DFT results

r2SCAN+rVV10 run on clean (110) surface of Mo, reaction Ru(dmbd)(CO)3 → Ru(dmbd)(CO)2* + CO* (dissociative adsorption; dmbd = 2,3-dimethylbutadiene), 1.12 nm² simulation cell finished: Ru-C distance at the transition state (a bond that the reaction breaks) = 2.82 Å, lower bound on the transition state's imaginary frequency = 46 cm-1
r2SCAN+rVV10 run on Ru(0001) (clean surface), reaction Ru(acac)2(CO)2 → Ru(acac)2(CO)* + CO* (Ru(acac)2(CO)2 = bis(acetylacetonato)dicarbonylruthenium), 1.57 nm² periodic slab model finished: Ru-C distance at the transition state (a bond that the reaction breaks) = 2.91 Å, lower bound on the transition state's imaginary frequency = 81 cm-1
r2SCAN+rVV10 run on W(110) (clean surface), reaction RuCp2 → Ru(C5H5)* + C5H5* (RuCp2 = bis(cyclopentadienyl)ruthenium), 1.13 nm² periodic slab model (remark: crowded by its periodic images) finished: Ru-C distance at the transition state (a bond that the reaction breaks, shortest of 5) = 3.37 Å, Ru-C distance at the transition state (a bond that the reaction breaks, longest of 5) = 5.61 Å, lower bound on the transition state's imaginary frequency = 44 cm-1, zero-point correction to the transition-state energy (relative to the separated reactants) = -0.14 eV
r2SCAN+rVV10 run on bare Cu(111), reaction Ru(chd)(CO)3 → Ru(chd)(CO)2* + CO* (Ru(chd)(CO)3 = tricarbonyl(1,3-cyclohexadiene)ruthenium), 0.88 nm² cell finished: Ru-C distance at the transition state (a bond that the reaction breaks) = 2.50 Å, lower bound on the transition state's imaginary frequency = 165 cm-1, zero-point correction to the transition-state energy (relative to the separated reactants) = -0.07 eV